Simulation summary

WMo2Co2 (I4mm)
functional: r2SCAN+rVV10
electronic DOS in a window of about ±0.2 eV centered on the Fermi energy: 0.524 states/eV per atom
spin polarisation of the electronic states near the Fermi level: -43.61 %
largest atomic spin magnetic moment: 1.303 Bohr magnetons

tetragonal NbPd<sub>2</sub>Al<sub>3</sub> (P4/mmm)
functional: r2SCAN+SOC
electronic DOS in a window of about ±0.2 eV centered on the Fermi energy: 0.302 states/eV per atom

Mg<sub>3</sub>Y<sub>3</sub>Pd<sub>2</sub>Au, thin film exposing the (10-10) face, about 13 Å thick (on the ordered crystal's own axes)
functional: PBEsol
electronic DOS in a window of about ±0.2 eV centered on the Fermi energy: 0.882 states/eV per atom

orthorhombic TiTaMo<sub>2</sub>(001) slab (Cmcm), 4.5 Å film
functional: HSE12
electronic DOS in a window of about ±0.2 eV centered on the Fermi energy: 0.963 states/eV per atom

monoclinic Ti<sub>2</sub>V<sub>3</sub>Si<sub>4</sub>(010) slab (P2<sub>1</sub>/c), 6.4 Å film
functional: r2SCAN
electronic DOS in a window of about ±0.2 eV centered on the Fermi energy: 0.806 states/eV per atom

cubic MnIr<sub>3</sub>(111) slab (Pm-3m), 4.4 Å film
functional: BEEF-vdW
electronic DOS in a window of about ±0.2 eV centered on the Fermi energy: 1.127 states/eV per atom
spin polarisation of the electronic states near the Fermi level: 33.15 %
largest atomic spin magnetic moment: 3.687 Bohr magnetons

Y<sub>4</sub>Ru<sub>2</sub>Ag, thin film exposing the (0001) face, about 8 Å thick (on the ordered crystal's own axes), with Er for the outermost Y
functional: PBEsol
electronic DOS in a window of about ±0.2 eV centered on the Fermi energy: 2.699 states/eV per atom
spin polarisation of the electronic states near the Fermi level: -80.38 %
largest atomic spin magnetic moment: 2.498 Bohr magnetons

D024 ZrPt<sub>3</sub>(0001) slab (P6<sub>3</sub>/mmc), 11.5 Å film
functional: r2SCAN+D3(BJ)+SOC
electronic DOS in a window of about ±0.2 eV centered on the Fermi energy: 0.505 states/eV per atom

orthorhombic YZr<sub>2</sub>Ga(010) slab (Cmcm), 10.3 Å film
functional: HISS
electronic DOS in a window of about ±0.2 eV centered on the Fermi energy: 0.773 states/eV per atom

tetragonal BaRhIrSn<sub>2</sub>(100) slab (I-4m2), 6.7 Å film
functional: LDA
remark: doubtful
electronic DOS in a window of about ±0.2 eV centered on the Fermi energy: 0.535 states/eV per atom

tetragonal RhNi<sub>4</sub> (I4/m)
functional: HSE06
electronic DOS in a window of about ±0.2 eV centered on the Fermi energy: 0.372 states/eV per atom
spin polarisation of the electronic states near the Fermi level: -36.56 %
largest atomic spin magnetic moment: 0.962 Bohr magnetons

tetragonal VCo<sub>8</sub>(110) slab (I4/mmm), 10.4 Å film
functional: r2SCAN
remark: doubtful
electronic DOS in a window of about ±0.2 eV centered on the Fermi energy: 0.753 states/eV per atom
spin polarisation of the electronic states near the Fermi level: -48.03 %
largest atomic spin magnetic moment: 1.889 Bohr magnetons

tetragonal Ca<sub>3</sub>MgIn<sub>4</sub> (P4/mmm)
functional: r2SCAN
electronic DOS in a window of about ±0.2 eV centered on the Fermi energy: 0.336 states/eV per atom

HfGeTe, thin film exposing the (100) face, about 10 Å thick, with Si for the outermost Ge
functional: HSEsol+SOC
electronic DOS in a window of about ±0.2 eV centered on the Fermi energy: 0.245 states/eV per atom

tetragonal CrNi<sub>5</sub>Zn<sub>4</sub>(110) slab (P4/mmm), 5.5 Å film
functional: PBEsol
remark: doubtful: the cells may be in different spin or electronic states, so their differences needn't come from the stated change
electronic DOS in a window of about ±0.2 eV centered on the Fermi energy: 0.549 states/eV per atom

tetragonal HfNiGe<sub>2</sub>(100) slab (P4/nmm), 9.5 Å film
functional: HSE06
electronic DOS in a window of about ±0.2 eV centered on the Fermi energy: 0.407 states/eV per atom